formula; space group; system; method; remark; result
MoSi2; I4/mmm; jump of one host Mo atom into a neighboring Mo vacancy, 3.2 Å jump with fractional vector 0, -1, 0; r²SCAN; not checked against measurements; saddle-point energy relative to the initial state 6.59 eV
hexagonal elemental ruthenium; P6_3/mmc, #194; hop of a single Zr impurity into an adjacent Ru vacancy, 2.7 Å jump with fractional vector 1, 1, 0; r²SCAN; not checked against measurements; saddle-point energy relative to the initial state 0.90 eV
Rh; Fm-3m; jump of one solute Hf atom into a neighboring Rh vacancy, 2.69 Å jump with fractional vector 0, 0.5, 0.5; GGA-PBEsol; not checked against measurements; saddle-point energy relative to the initial state 1.05 eV
orthorhombic iridium monosilicide; Pnma, #62; exchange of a host Si atom with a neighboring Si vacancy, 3.27 Å jump with fractional vector 0, -1, 0; r²SCAN; "not checked against measurements; the crystal distorts easily, so it may depend on the cell; may depend on the cell's size; the jump passes through an intermediate minimum"; saddle-point energy relative to the initial state 1.40 eV
OsSi; Pm-3m; jump of one host Si atom into a neighboring Si vacancy, 2.94 Å jump with fractional vector 1, 0, 0; r²SCAN; not checked against measurements; saddle-point energy relative to the initial state 2.01 eV
ZrSi2; Cmcm; jump of one host Si atom into a neighboring Si vacancy, 3.47 Å jump with fractional vector 0, 0.2, -0.5, from the 4c Si site whose nearest neighbor is Si at 2.39 Å to the 4c Si site whose nearest neighbor is Si at 2.60 Å; GGA-PBEsol; not checked against measurements; "saddle-point energy relative to the initial state 1.26 eV; migration energy of the reverse jump, Em,rev 1.69 eV"
cubic gold; Fm-3m, #225; hop of a single Sn impurity into an adjacent Au vacancy, 2.92 Å jump with fractional vector 0, 0.5, 0.5; r²SCAN; not checked against measurements; saddle-point energy relative to the initial state 0.40 eV
cubic nickel monoaluminide; Pm-3m, #221; exchange of a host Ni atom with a neighboring Ni vacancy, 2.86 Å jump with fractional vector 1, 0, 0; RPBE; not checked against measurements; saddle-point energy relative to the initial state 2.42 eV
orthorhombic scandium monosilicide; Cmcm, #63; exchange of a host Sc atom with a neighboring Sc vacancy, 3.31 Å jump with fractional vector 0, 0.28, -0.5; r²SCAN; not checked against measurements; saddle-point energy relative to the initial state 2.91 eV
Al3Zr; I4/mmm; jump of one host Zr atom into a neighboring Zr vacancy, 4 Å jump with fractional vector 0, -1, 0, D023 structure; RPBE; "not checked against measurements; may depend on the cell's size; the crystal distorts easily, so it may depend on the cell; another atom leaves its site on the way; the jump passes through an intermediate minimum"; saddle-point energy relative to the initial state 4.99 eV
orthorhombic hafnium disilicide; Cmcm, #63; exchange of a host Si atom with a neighboring Si vacancy, 3.41 Å jump with fractional vector -0.5, 0.2, 0, from the 4c Si site whose nearest neighbor is Si at 2.58 Å to the 4c Si site whose nearest neighbor is Si at 2.39 Å; r²SCAN; not checked against measurements; "saddle-point energy relative to the initial state 1.76 eV; migration energy of the reverse jump, Em,rev 1.07 eV"
cubic elemental tantalum; Im-3m, #229; hop of a single Re impurity into an adjacent Ta vacancy, 2.86 Å jump with fractional vector 0.5, 0.5, 0.5; r²SCAN; not checked against measurements; saddle-point energy relative to the initial state 1.44 eV
monoclinic Al8Mo3; C2/m, #12; exchange of a host Mo atom with a neighboring Mo vacancy, 3.63 Å jump with fractional vector 0, -1, 0, from the 2a Mo site to an equivalent one, cell with β = 101°; GGA-PBEsol; "not checked against measurements; not relaxed in its magnetic state; another atom leaves its site on the way"; saddle-point energy relative to the initial state 6.88 eV
cubic molybdenum; Im-3m, #229; hop of a single Cu impurity into an adjacent Mo vacancy, 2.73 Å jump with fractional vector 0.5, 0.5, 0.5; GGA-PBEsol; not checked against measurements; saddle-point energy relative to the initial state 0.52 eV
orthorhombic Al6Re; Cmcm, #63; exchange of a host Al atom with a neighboring Al vacancy, 2.74 Å jump with fractional vector -0.36, 0, 0, from the 8g Al site to an equivalent one; GGA-PBEsol; not checked against measurements; saddle-point energy relative to the initial state 0.57 eV
cubic iridium; Fm-3m, #225; hop of a single Cu impurity into an adjacent Ir vacancy, 2.72 Å jump with fractional vector 0, 0.5, 0.5; RPBE; not checked against measurements; saddle-point energy relative to the initial state 0.77 eV
orthorhombic rhodium monosilicide; Pnma, #62; exchange of a host Si atom with a neighboring Si vacancy, 3.09 Å jump with fractional vector 0, -1, 0; GGA-PBEsol; "not checked against measurements; the jump passes through an intermediate minimum"; saddle-point energy relative to the initial state 0.95 eV
Ru2Si; Pnma; jump of one host Ru atom into a neighboring Ru vacancy, 2.75 Å jump with fractional vector -0.35, 0, 0.28, from the 4c Ru site whose nearest neighbor is Si at 2.45 Å to the 4c Ru site whose nearest neighbor is Si at 2.44 Å; GGA-PBEsol; "not checked against measurements; may depend on the cell's size"; "saddle-point energy relative to the initial state 1.98 eV; migration energy of the reverse jump, Em,rev 1.77 eV"
cubic columbium; Im-3m, #229; hop of a single W impurity into an adjacent Nb vacancy, 2.86 Å jump with fractional vector 0.5, 0.5, 0.5; GGA-PBEsol; not checked against measurements; saddle-point energy relative to the initial state 1.13 eV
orthorhombic dinickel silicide; Pnma, #62; exchange of a host Si atom with a neighboring Si vacancy, 3.11 Å jump with fractional vector -0.5, 0, 0.27; GGA-PBEsol; "not checked against measurements; may depend on the cell's size"; saddle-point energy relative to the initial state 2.20 eV
cubic metallic silver; Fm-3m, #225; hop of a single Hf impurity into an adjacent Ag vacancy, 2.9 Å jump with fractional vector 0, 0.5, 0.5; r²SCAN; not checked against measurements; saddle-point energy relative to the initial state 0.66 eV
cubic Mo3Al; Pm-3n, #223; exchange of a host Al atom with a neighboring Al vacancy, 4.28 Å jump with fractional vector 0.5, 0.5, 0.5; RPBE; not checked against measurements; saddle-point energy relative to the initial state 7.28 eV
orthorhombic Rh2Si; Pnma, #62; exchange of a host Rh atom with a neighboring Rh vacancy, 2.77 Å jump with fractional vector 0.32, -0.5, 0.13, from the 4c Rh site whose nearest neighbor is Si at 2.47 Å to the 4c Rh site whose nearest neighbor is Si at 2.39 Å; RPBE; not checked against measurements; "saddle-point energy relative to the initial state 0.81 eV; migration energy of the reverse jump, Em,rev 0.84 eV"
hexagonal vanadium disilicide; P6_222, #180; exchange of a host Si atom with a neighboring Si vacancy, 2.56 Å jump with fractional vector 0.33, 0.65, 0; GGA-PBEsol; not checked against measurements; saddle-point energy relative to the initial state 0.53 eV
trigonal Pt2Al3; P-3m1, #164; exchange of a host Al atom with a neighboring Al vacancy, 3.04 Å jump with fractional vector 0.33, 0.67, -0.35, from the 1a Al site to the 2d Al site; r²SCAN; not checked against measurements; "saddle-point energy relative to the initial state 0.86 eV; migration energy of the reverse jump, Em,rev 1.29 eV"
orthorhombic Al2Ti; Cmmm, #65; exchange of a host Ti atom with a neighboring Ti vacancy, 2.99 Å jump with fractional vector 0.5, 0.19, 0, with the a axis shorter than b; RPBE; "not checked against measurements; not relaxed in its magnetic state"; saddle-point energy relative to the initial state 2.22 eV
W; Im-3m; jump of one solute Ru atom into a neighboring W vacancy, 2.74 Å jump with fractional vector 0.5, 0.5, 0.5; RPBE; not checked against measurements; saddle-point energy relative to the initial state 1.18 eV
tetragonal niobium trialuminide; I4/mmm, #139; exchange of a host Nb atom with a neighboring Nb vacancy, 3.83 Å jump with fractional vector -1, 0, 0, D022 structure; GGA-PBEsol; "not checked against measurements; another atom leaves its site on the way"; saddle-point energy relative to the initial state 7.35 eV
orthorhombic Al3Ni; Pnma, #62; exchange of a host Ni atom with a neighboring Ni vacancy, 4.07 Å jump with fractional vector 0.26, 0.5, 0.11; r²SCAN; "not checked against measurements; the jump passes through an intermediate minimum"; saddle-point energy relative to the initial state 2.87 eV
orthorhombic titanium disilicide; Cmcm, #63; exchange of a host Ti atom with a neighboring Ti vacancy, 3.53 Å jump with fractional vector 1, 0, 0; r²SCAN; not checked against measurements; saddle-point energy relative to the initial state 5.55 eV
Zr2Si; I4/mcm; jump of one host Zr atom into a neighboring Zr vacancy, 3.38 Å jump with fractional vector -0.32, 0, -0.5; r²SCAN; "not checked against measurements; not relaxed in its magnetic state"; saddle-point energy relative to the initial state 2.91 eV
cubic Al2Ca; Fd-3m, #227; exchange of a host Al atom with a neighboring Al vacancy, 2.82 Å jump with fractional vector 0, 0.25, 0.25; RPBE; not checked against measurements; saddle-point energy relative to the initial state 0.74 eV